DFT results

TiNiGeSi (Pmn21)
functional: PBEsol
density of states within about 0.2 eV of the Fermi level: 0.324 states/eV per atom

Ti2Ni(001) surface (I4/mmm), 14.4 Å thin film
functional: r2SCAN
density of states within about 0.2 eV of the Fermi level: 0.890 states/eV per atom
spin polarisation near the Fermi level: 17.64 %
largest spin moment on one atom: 1.246 μB

SrIrZn2 (R-3m)
functional: HSE06
density of states within about 0.2 eV of the Fermi level: 0.429 states/eV per atom
mean Fermi velocity: 5.592 10⁵ m/s

TiPtNiZn(100) surface (I-4m2), 5.7 Å thin film
functional: r²SCAN+rVV10
density of states within about 0.2 eV of the Fermi level: 0.820 states/eV per atom

BaPtAl2(11-20) surface (R3m), 6.5 Å thin film
functional: PBEsol
remark: doubtful
density of states within about 0.2 eV of the Fermi level: 0.788 states/eV per atom

Sc4C2SSe (P-6m2)
functional: r2SCAN
density of states within about 0.2 eV of the Fermi level: 0.051 states/eV per atom

TlCuF3 (I4/mcm), (100) surface, 11.9 Å film
functional: r2SCAN
density of states within about 0.2 eV of the Fermi level: 0.256 states/eV per atom

CaTaN2 (R-3m)
functional: LDA
density of states within about 0.2 eV of the Fermi level: 0.337 states/eV per atom
mean Fermi velocity: 5.746 10⁵ m/s